{"formula": "ZrSiC2", "sg": "R3m, No. 160", "xc": "r2SCAN meta-GGA", "electron effective mass [electron masses]": 0.52}
{"formula": "Pb5S4Te", "sg": "R-3m, No. 166", "xc": "optB86b-vdW", "remark": "doubtful", "electron effective mass [electron masses]": 0.15}
{"formula": "Pb2GeSi9C12", "sg": "P3m1, No. 156", "xc": "DFT (PBEsol)", "electron effective mass [electron masses]": 0.69}
{"formula": "HgZn2S2Se", "sg": "Imm2, No. 44", "xc": "PBE+D4", "electron effective mass [electron masses]": 0.09}